{"formula": "NaIO₃", "sg": "Pnma", "case": "(100) surface, 9.6 Å thin film", "xc": "SCAN+rVV10", "remark": "doubtful: it includes the strain energy of another functional's geometry", "surface energy per unit area [J m-2]": 0.46}
{"formula": "Ir₂Mo", "sg": "Cmcm", "case": "(001) surface, 10.9 Å thin film", "xc": "PBEsol", "surface energy per unit area [J m-2]": 3.02}
{"formula": "BiAgSr", "sg": "Pnma", "case": "(001) surface, 12.7 Å thin film", "xc": "MACE-MPA-0 (machine-learned potential)", "surface energy per unit area [J m-2]": 0.67}
{"formula": "SrAs", "sg": "P6̄m2", "case": "(112̄0) surface, 12.0 Å thin film", "xc": "PBEsol", "surface energy per unit area [J m-2]": 0.85}
{"formula": "AlTa₃", "sg": "Cmcm", "case": "(010) surface, 9.5 Å thin film", "xc": "PBEsol", "surface energy per unit area [J m-2]": 2.74}
{"formula": "Au₅Ta", "sg": "C2/m", "case": "(110) surface, 5.6 Å thin film", "xc": "HSE06", "remark": "doubtful: it includes the strain energy of another functional's geometry", "surface energy per unit area [J m-2]": 1.20}
{"formula": "Mo₆WNb₃", "sg": "P2₁/m", "case": "(010) surface, 4.5 Å thin film", "xc": "HSE06", "remark": "doubtful: it includes the strain energy of another functional's geometry", "surface energy per unit area [J m-2]": 3.07}
{"formula": "Ni₂Pt", "sg": "I4₁/amd", "case": "(001) surface, 16.5 Å thin film", "xc": "PBEsol", "surface energy per unit area [J m-2]": 2.25}